amorphous In-Ga oxide (In:Ga = 1:5), Ga atom (with a share of the trapped electrons; neighbours O at 1.88, 1.91 and 1.93 Å; nearest metal In at 2.63 Å; 2.63 Å from the defect) at interstitial H (charge -1; as a hydroxyl; nearest metals Ga at 2.5 Å, Ga at 2.5 Å, Ga at 2.6 Å, Ga at 2.6 Å and Ga at 2.9 Å) by DFT (r2SCAN) (remark: a learned potential made the glass; metals trap two of the electrons, and in HSE06 such forms are almost never as stable as charge +1; includes a lasting rearrangement of the glass) -> n_s(defect) − n_s(no defect) within the same atom's sphere 0.14